DFT results

CaIr2Sn2(110) surface (P4/nmm, #129), 8.7 Å film | DFT (LDA) (remark: doubtful: it includes the strain energy of another functional's geometry) | surface energy per unit area: 1.21 J m-2
PtSr2Zn(100) surface (P21/m, #11), 5.8 Å film | DFT (r2SCAN) | surface energy per unit area: 0.55 J m-2
PtSn6Sr2(10-10) surface (P-3m1, #164), 11.6 Å film | DFT (r2SCAN) | surface energy per unit area: 0.41 J m-2
AuRbS2Se(100) surface (C2/c, #15), 9.1 Å film | DFT (LDA) (remark: doubtful: it includes the strain energy of another functional's geometry) | surface energy per unit area: 0.21 J m-2
HfMn6Ta5(010) surface (Cmmm, #65), 6.5 Å film | DFT-PBEsol | surface energy per unit area: 3.23 J m-2
Cs4PtO4 (I4/m), (100) surface, 8.5 Å film | rVV10 (remark: doubtful: it includes the strain energy of another functional's geometry) | surface energy per unit area: 0.53 J m-2
Co(0001) surface (P6/mmm, #191), 11.2 Å film | DFT (r2SCAN) | surface energy per unit area: 2.69 J m-2; vs expt.: Co (Fm-3m): mean surface energy = 2.282 J/m² (high temperature, near melting point)
AgSn (I4/m), (110) surface, 7.5 Å film | DFT-PBEsol | surface energy per unit area: 0.51 J m-2
Au2Ag8In (C2/m), (001) surface, 6.2 Å film | PET-OMat-S (machine-learned potential) | surface energy per unit area: 0.95 J m-2
NbNi2Si2(100) surface (I4/mmm, #139), 3.6 Å film | HISS (remark: doubtful: it includes the strain energy of another functional's geometry) | surface energy per unit area: 2.56 J m-2
Cu3Pd2Y2(100) surface (C2/m, #12), 8.9 Å film | DFT-PBEsol | surface energy per unit area: 1.38 J m-2
NbTa3V(010) surface (C2/m, #12), 6.8 Å film | DFT-PBEsol | surface energy per unit area: 2.55 J m-2
F6KRh(11-20) surface (R-3, #148), 7.5 Å film | hybrid DFT (HSE06) | surface energy per unit area: 0.05 J m-2
CoMoRh2(100) surface (I4/mmm, #139), 3.8 Å film | PET-OMat-S (machine-learned potential) | surface energy per unit area: 2.51 J m-2
AlCMo2(11-20) surface (R3m, #160), 6.0 Å film | DFT (LDA) (remark: doubtful: it includes the strain energy of another functional's geometry) | surface energy per unit area: 2.96 J m-2
Ga2In3P5(010) surface (Imm2, #44), 10.1 Å film | DFT (r2SCAN) | surface energy per unit area: 0.77 J m-2
N3Sc2Y(100) surface (Cmcm, #63), 5.7 Å film | DFT (r2SCAN) | surface energy per unit area: 1.66 J m-2
Br6SnZr(11-20) surface (R-3, #148), 6.8 Å film | DFT-PBEsol | surface energy per unit area: 0.16 J m-2
B4CrW3(100) surface (Imm2, #44), 4.6 Å film | DFT-PBEsol | surface energy per unit area: 4.04 J m-2
FeCoPd2 (I4/mmm), (100) surface, 5.6 Å film | DFT (LDA) (remark: doubtful: it includes the strain energy of another functional's geometry) | surface energy per unit area: 2.56 J m-2
Ca2Mg5Y (I4/mmm), (100) surface, 10.7 Å film | DFT-PBEsol | surface energy per unit area: 0.76 J m-2
AlIn2NP2(010) surface (Imm2, #44), 3.9 Å film | DFT (LDA) (remark: doubtful: it includes the strain energy of another functional's geometry) | surface energy per unit area: 0.80 J m-2
Co2CuF8Sr(010) surface (Cmmm, #65), 3.6 Å film | MACE-MPA-0 (machine-learned potential) | surface energy per unit area: 0.32 J m-2
AlSbTi4(110) surface (C2/m, #12), 10.2 Å film | DFT (r2SCAN) | surface energy per unit area: 2.08 J m-2